formula & symmetry & case & theory & remark & result \\
\hline
an O vacancy with added H near the interface of SiO2 on the polar faces of 4H-SiC & - & 0.9 Å into the amorphous SiO2 from interface 1, the Si face, (0001), of 4H-SiC against SiO2 & r²SCAN & one site in one model; one charge is only metastable; the passivant doesn't stay bonded at the defect; the same calculation in HSE06 missed its lab check & ε(+3/+1) − E$_{VBM}$, 4H-SiC -0.86 eV; ε(+2/+1) − E$_{VBM}$, 4H-SiC -2.09 eV \\
purple plague & #225 & fluorine trapped by the aluminum vacancy & r2SCAN+rVV10 on rescaled r2SCAN geometries & not checked against measurements; it has a very soft mode at the vacancy, so its vibrations are rough & log₁₀(N$_{vac}$/N$_{host}$) for a trapped F fraction of 0.5 at T = 100 °C -12.0; log₁₀(N$_{vac}$/N$_{host}$) for a trapped F fraction of 0.5 at T = 400 °C -6.7; log₁₀(N$_{vac}$/N$_{host}$) for a trapped F fraction of 0.5 at T = 800 °C -4.3 \\
amorphous Al2O3 with 7.2 F per nm² & - & F atom (bonded to W; one of 3 alike) of intact adsorbed WF6, coverage 0.90 per nm² & r2SCAN ΔSCF on r2SCAN+rVV10 geometries & not checked against measurements; one small patch, and a learned potential made the glass; the surface is metastable, as it has a lower form; a bond of the surface opens & initial-state part of BE(F 1s) − BE(1s of W-bonded F in WF$_6$ gas) 0.07 eV \\
diamond cubic silicon & - & $\mathrm{C_{Si}}$-$\mathrm{C_{i}}$ associate, charge 0, spin 1, about D2d symmetry, nucleus: Si with 4 Si at 2.34 to 2.36 Å, 3.95 Å from the atom with the most spin, mean of 4 alike & HSE & the isotropic part lacks core polarization & ²⁹Si isotropic hyperfine coupling constant 1.37 MHz; axial component b of the ²⁹Si hyperfine tensor (A∥ = a + 2b) -0.16 MHz \\
formation of C5H5* and SiH* from cyclo[CH(SiH)CHCHCHCH]* on IrSi(011) with Si termination (lattice constants b < a < c) & - & - & rev-vdW-DF2 & this method missed its lab check; the saddle has no imaginary mode on a rigid slab & barrier height from the adsorbed reactant to the transition state 0.48 eV \\
gas-phase reaction ZnMePh → ZnMe + Ph & - & - & ωB97M(2)//PBE0-D3(BJ) & not checked against measurements & DH_298 (bond dissociation enthalpy) 355.7 kJ mol⁻¹ \\
amorphous InGaZnO$_4$ & - & O atom (bonded to 2 Ga and 1 Zn; 2.68 Å from the defect) at interstitial H (charge -1; as H on metal; nearest metals Ga at 1.9 Å, In at 1.9 Å, Ga at 3.2 Å, Ga at 3.2 Å and Ga at 3.4 Å) & LAK on r2SCAN geometries & such values missed their lab check; a learned potential made the glass; usually not the lowest form at this charge; includes a lasting rearrangement of the glass & oxygen-17 quadrupolar coupling C_Q 3.87 MHz \\
Cl-atom loss on electron ionization of gaseous TiCl$_2$(NH$_3$) (products: TiCl(NH$_3$)⁺ + Cl + 2 e⁻) & - & - & B2GP-PLYP-D3(BJ)//ωB97X-D3(BJ) & not checked against measurements & minimum energy thermochemically required for the reaction at 0 K 11.00 eV \\
initially bare Rh(100), after adsorbing 27.9 O per nm² & - & removal of one surface atom as RhO2(g), 1.15 nm² cell & r2SCAN+rVV10 & not checked against measurements; a rebuilt layer, which a real surface needn't reach; an upper bound; its electronic state is in doubt & lowest removal energy found among the sites, with any ligands supplied by the surface 7.39 eV \\
the gas-phase ligand exchange WOCl4 + SiH2Cl2 → WH(O)Cl3 + SiHCl3 & - & - & ωB97X-D3(BJ) & - & r(W–H) for the bond formed in the first product 1.69 Å; Mayer bond order of the first product's new tungsten–hydrogen bond 0.91; partial atomic charge (Hirshfeld) on W in product 1 0.64 e; d(Si–Cl) of the new bond in the second product 2.03 Å; Mayer bond order of the new Si-Cl bond in the second product 1.22; Hirshfeld charge of the silicon atom in the second product 0.35 e \\
wurtzite aluminum nitride & #186 & $\mathrm{N_{i}}$, charge +2, spin 1/2, about C1 symmetry, nucleus: Al with 4 N at 1.86 to 1.90 Å, 4.46 Å from the atom with the most spin & DD-PBE0 on HSE06 geometries & the isotropic part lacks core polarization & ²⁷Al isotropic hyperfine coupling constant 5.43 MHz; axial hyperfine coupling constant b of ²⁷Al with A∥ = a + 2b 0.88 MHz \\
the aqueous reaction HBr + Ga(OH)2(NHGa(OH)2(H2O))(H2O) → Ga(OH)2(NH2)(H2O) + GaBr(OH)2(H2O) & - & undissociated molecules at 1 mol/L in pure water, no explicit solvent & ωB97M-V/C-PCM//B3LYP-D4 & checked against only a few measurements & ΔG of reaction (25 °C) -74.8 kJ mol⁻¹ \\
H$_2$O$_2$(aq) + Al(OH)$_2$(OAlF(OH)(H$_2$O))(H$_2$O)(aq) → AlF(OH)(OOH)(H$_2$O)(aq) + Al(OH)$_3$(H$_2$O)(aq) & - & undissociated molecules at 1 mol/L in pure water, no explicit solvent & ωB97M-V/C-PCM//B3LYP-D4 & checked against only a few measurements & ΔG of reaction (25 °C) 63.0 kJ mol⁻¹ \\
wz-ZnO:Li,Y with 4.17% Li and 4.17% Y as percentages of all cation sites & - & stress-free, one quasi-random Zn44Li2Y2O48 cell, single domain & r2SCAN+rVV10 & not checked against measurements & C$_{11}$ 195 GPa; C$_{12}$ 125 GPa; C$_{13}$ 112 GPa; C$_{33}$ 187 GPa; C$_{44}$ 35 GPa \\
amorphous multicomponent oxide with In, Ga and Zn cations in a mole ratio of 4:1:1 & - & In atom (bonded to 5 O; 3.87 Å from the defect) at interstitial H (charge -1; as H on metal; nearest metals Zn at 1.6 Å, In at 1.8 Å, In at 3.0 Å, Ga at 3.2 Å and In at 3.2 Å) & r²SCAN & such values missed their lab check, which had only other elements; a learned potential made the glass; usually not the lowest form at this charge & C_Q (e²qQ/h) of ¹¹⁵In -208 MHz; quadrupole asymmetry parameter η 0.74 \\
Mg-doped tetragonal (P42/nmc) ZrO$_2$ with Mg on 3.12% of cation sites and compensating vacancies on 1.56% of O sites & - & clamped to the polar phase's (111) plane at +3% biaxial strain, in its own lowest orientation, one quasi-random Zr31MgO63 cell & r2SCAN+rVV10 & the tetragonal cell is distorted, and is tetragonal only on average & density 5.810 g cm⁻³; effective polar phonon wavenumber 252 cm⁻¹ \\